| Compound | Case | Method | Remark | Smallest-magnitude eigenvalue of the iron-57 hyperfine A-tensor [MHz] | ⁵⁷Fe hyperfine principal value of intermediate magnitude [MHz] | ⁵⁷Fe HFC tensor eigenvalue of greatest magnitude [MHz] | Core-electron contribution to the iron-57 contact hyperfine constant [MHz] |
|---|---|---|---|---|---|---|---|
| β-Ga2O3 | Fe-Si pair (Fe_Ga–Si_Ga), charge +1, spin 5/2, on the Ga site with 4 O at a mean 1.84 Å and the Ga site with 6 O at a mean 2.00 Å, about Cs symmetry, nucleus: Fe with 6 O at 1.95 to 2.12 Å, part of the defect and with the most spin | hybrid DFT (HSE06) | transition-metal guests' couplings missed their lab check; the orbital term is left out, and may be large | -20.7 | -20.8 | -20.9 | -30.1 |
| cubic BN | Fe-for-B substitution, charge 0, spin 5/2, about Td symmetry, nucleus: Fe with 4 N at 1.81 Å, part of the defect and with the most spin | hybrid DFT (HSE06) | transition-metal guests' couplings missed their lab check; the orbital term is left out, and may be large | -12.7 | -12.7 | -12.7 | -24.6 |